Simulation summary

Formula & System & Method & Remark & Initial-state O 1s core-level binding energy shift relative to the O average in the defect-free film [eV] & O 1s binding energy shift without final-state effects, relative to the same atom in the absence of the defect [eV] \\
\hline
amorphous InGaZnO₄ generated with a cooling rate of 3 K/ps & O atom (bonded to 1 In, 2 Ga and 1 Zn; 3.76 Å from the defect) at an O vacancy (charge 0; the missing O was bonded to 3 Ga; nearest metals Ga at 1.7 Å, Ga at 1.9 Å, Ga at 2.4 Å, Ga at 2.8 Å and Zn at 3.3 Å) & r2SCAN & not checked against measurements; a learned potential made the glass; with the core hole its sign may differ & 0.47 & 0.07 \\
amorphous oxide with a metal composition of In:Ga:Zn = 1:3:2 & O atom (bonded to 2 Ga and 1 Zn; 2.78 Å from the defect) at interstitial H (charge -1; as H on metal; nearest metals Zn at 1.6 Å, In at 2.1 Å, Ga at 2.4 Å, Ga at 3.1 Å and Ga at 3.2 Å) & r2SCAN & not checked against measurements; a learned potential made the glass; usually not the lowest form at this charge; includes a lasting rearrangement of the glass; without the cell's charged background, about 0.2 eV higher per unit of positive charge; with the core hole its sign may differ & 0.29 & -0.13 \\
amorphous In-Ga-Zn oxide (In:Ga:Zn = 4:1:1) & O atom (bonded to 2 In and 1 Ga; to 3 In and 1 Ga without the defect; 3.87 Å from the defect) at interstitial H (charge -1; as a hydroxyl; nearest metals In at 2.4 Å, Zn at 2.6 Å, In at 2.8 Å, In at 2.8 Å and In at 3.1 Å) & r2SCAN & not checked against measurements; a learned potential made the glass; metals trap two of the electrons, and in HSE06 such forms are almost never as stable as charge +1; includes a lasting rearrangement of the glass; without the cell's charged background, about 0.2 eV higher per unit of positive charge; with the core hole its sign may differ & -0.07 & -0.37 \\